{"formula": "tantalum monoboride (TaB)", "sg": "No. 225", "case": "neutral Ta vacancy defect, 32 atoms per supercell", "xc": "GGA-PBEsol", "DOS near E_F (about ±0.4 eV) [states/eV per atom]": 0.212}
{"formula": "Bi₃Se₄", "sg": "No. 166", "case": "S replacing Se (6-fold site), 25% S doping", "xc": "r2SCAN+D4", "remark": "doubtful", "DOS near E_F (about ±0.4 eV) [states/eV per atom]": 0.322}
{"formula": "HfSe₂Te₂Zr", "sg": "No. 156", "case": "I replacing Se (next to 3 Hf), sublattice concentration 1/8", "xc": "r2SCAN+D3(BJ)", "remark": "doubtful", "DOS near E_F (about ±0.4 eV) [states/eV per atom]": 0.217}
{"formula": "In₂PbSn", "sg": "No. 122", "xc": "GGA-PBEsol", "DOS near E_F (about ±0.4 eV) [states/eV per atom]": 0.542}
{"formula": "AuGeLi₂", "sg": "No. 216", "case": "neutral antisite Au on the Li sublattice (next to 4 Ge and 4 Li), 32 atoms per supercell", "xc": "PBE+D3(BJ)", "DOS near E_F (about ±0.4 eV) [states/eV per atom]": 0.235}
{"formula": "Hf2SeTe3", "sg": "P3m1", "xc": "r²SCAN", "DOS near E_F (about ±0.4 eV) [states/eV per atom]": 0.210}
{"formula": "MnP-type platinum silicide", "case": "Ag replacing Pt, 25% Ag doping", "xc": "GGA-PBEsol", "DOS near E_F (about ±0.4 eV) [states/eV per atom]": 0.311}
{"formula": "Al₄CuPt₃", "sg": "No. 146", "xc": "r2SCAN+rVV10+SOC", "DOS near E_F (about ±0.4 eV) [states/eV per atom]": 0.211}